Crystal; Space group; Case; Method; Remark; ΔE_f [eV]
rhombohedral Pd₃NiSb₈; R3̄, #148; Cᵢ⁰, 24 atoms per supercell, pure elements as reference; rev-vdW-DF2; doubtful: it includes the strain energy of another functional's geometry; 3.54
triclinic Pb₅ZnS₅Te; P1, #1; Hᵢ⁰, 24 atoms per supercell, pure elements as reference; MS0; doubtful: it includes the strain energy of another functional's geometry; 0.86
Zr3Pd5; P4/mmm; neutral Zr-on-Pd antisite (site 2 of 3), 32-atom cell, Zr-rich; MS1; doubtful: it includes the strain energy of another functional's geometry; 0.93
monoclinic IrNiSe₄; C2/m, #12; Vac_Se⁰ (next to 2 Ir and 1 Ni), 36 atoms per supercell, pure elements as reference; rev-vdW-DF2; doubtful: it includes the strain energy of another functional's geometry; 1.85